| Crystal | Space group | Case | Method | Result |
|---|---|---|---|---|
| DyTm3Hg4 | Im-3m | - | Meep, on r2SCAN | image contrast of the mask's dense lines 93.7 %; mask's best-focus shift between two pitches 9.9 nm |
| Sc5Se4S2 | C2/m | - | r2SCAN | ΔR between polarizations at 633 nm 12 points; mean imaginary relative permittivity ε″ due to interband transitions in the 800–2500 nm range 8.1; spectrally averaged (700–1350 nm) volume-normalised absorption of a small nanosphere in water 24.2 μm² per μm³; spectrally averaged (400–700 nm) volume-normalised absorption of a small nanosphere in water 9.2 μm² per μm³ |
| YGaAl | P6_3/mmc | - | PBEsol | net spin moment 0.0 μB per atom |
| Cu2HgTiSe4 | I-42m | - | HSE06 | calculated smallest direct band-gap energy Eg,dir 1.19 eV |
| Ba10Mg2Al2OsTa2W3O30 | Immm | - | r2SCAN+U | bulk modulus K 157 GPa |
| GeBr2Cl2 | F-43m | carriers: electrons | PBEsol, with HSE06's band energies | μn from full matrix elements, maximum over axes 73 cm²/Vs; μ(m*_DOS/m0)^(3/2) for electrons 19 cm²/Vs; electron transport relaxation time τe 18 fs; magnitude of the thermoelectric power α for electron doping of 10¹⁸ cm⁻³ within that model 340 μV/K; percentage of n-type resistivity due to acoustic-phonon scattering, rounded to the nearest 5% 25 %; conduction-band density-of-states mass from the HSE06 band structure 0.42 mₑ |
| Zn2InAsSe2 | Imm2 | - | r2SCAN+rVV10 | net spin moment 0.0 μB per atom |
| Li3Mo2Ir6Ga | Immm | - | rev-vdW-DF2 | net spin moment 0.0 μB per atom |